{"compound": "h-BN", "space_group": "P63/mmc", "system": "B on N's site next to C on N's site, at the measured lattice, charge 0, spin 1/2, about C1 symmetry, nucleus: B with 1 N at 1.38 Å, 1 C at 1.50 Å and 1 B at 1.59 Å, 1.59 Å from the atom with the most spin", "method": "r2SCAN on HSE06 geometries", "¹¹B quadrupolar coupling constant CQ [MHz]": -3.31, "∫(ρ↑ − ρ↓) dV over the atom's Voronoi cell [electrons]": 0.106}